Calculated properties

When cristobalite-type BPO4 (external pressure of 8 GPa) is calculated with PBEsol, the calculated minimum direct energy gap is 8.291 eV.
We ran GW (G₀W₀@PBEsol) on PtS [P42/mmc] (+1% uniaxial strain along [001]) and found that its calculated minimum direct energy gap is 1.303 eV. In experiments on PtS (tetragonal, B17, P42/mmc), the band gap is 0.64 eV (polycrystal, thermal gap, p-type).
We ran HSE06@PBE on zinc-blende ZnSe [F-43m] (-2% uniaxial strain along [001]) and found that its calculated minimum direct energy gap is 2.324 eV. When unstrained ZnSe (zincblende, F-43m) is measured, the band gap is 2.67 eV.
We ran HSE03 on ordered Sn0.5Si0.5O2 [I-4] (at the lattice parameters of GeSiO4) and found that its calculated minimum direct energy gap is 5.254 eV.